{"formula": "Ga3Al2As4Sb", "sg": "Cm", "xc": "PET-MAD-S 1.6 (machine-learned potential)", "arithmetic mean of the Voigt and Reuss shear moduli [GPa]": 37.45, "Hill-averaged Young's modulus [GPa]": 93.59, "Poisson's ratio (Hill)": 0.249, "Vickers hardness predicted by an empirical model [GPa]": 5.655, "polycrystalline longitudinal elastic wave velocity vl [km s⁻¹]": 4.869, "vt (polycrystal) [km s⁻¹]": 2.813}